First-principles data

| Crystal | Space group | Theory | Remark | E_f [eV per atom] |
|---|---|---|---|---|
| Ga2Al2AsSb3 | Cm | hybrid DFT (HSE06) | - | -0.32 |
| In2Ga3Al2P7 | R3m | TM | doubtful: it includes the strain energy of another functional's geometry | -0.33 |
| MnFe3PtNi3 | P4mm | SevenNet-0 (machine-learned potential) | - | 0.00 |
| Ta3Nb4N7 | P3m1 | vdW-DF3-opt1 | - | -1.43 |
| AlB2-type BaGa2 | P6/mmm | vdW-DF-cx | doubtful: it includes the strain energy of another functional's geometry | -0.58 |
| NbMoSe4 | C2/m | DFT-LDA | doubtful: it includes the strain energy of another functional's geometry | -0.78 |
| In2Cu2Sn | C2/c | DFT (PBEsol) | - | 0.03 |
| TiPt3S3TeSe4 | Cm | r2SCAN+D3(BJ) | - | -0.65 |